Calculated properties

Ni2Au2In (#74) was studied in DFT-r2SCAN, where its resistivity times mean free path along worst axis equals 14.3 ×10⁻¹⁶ Ω m².
SrBiPtO6 (#149) was studied in DFT-r2SCAN, where its resistivity times mean free path along worst axis equals 83.5 ×10⁻¹⁶ Ω m² and its spin polarisation of current equals -100 %.